Computed values

With HSE, we obtain for Hg_Al in AlN (charge 0, spin 1/2, about C3v symmetry, nucleus: Al with 4 N at 1.87 to 1.89 Å, 1.89 Å from the atom with the most spin, mean of 3 alike) (remark: the isotropic part lacks core polarization) a principal ²⁷Al hyperfine value (smallest in size) of -19.2 MHz, a principal ²⁷Al hyperfine value (middle in size) of -21.0 MHz and a principal ²⁷Al hyperfine value (largest in size) of -21.3 MHz.